Computed values

## Ba2LaTaO6 [C2/m], Sr substituting for La, 1 in 4
RS-DDH results
net spin magnetisation per cell: 1 Bohr magnetons
maximum atom-resolved spin moment: 0.117 Bohr magnetons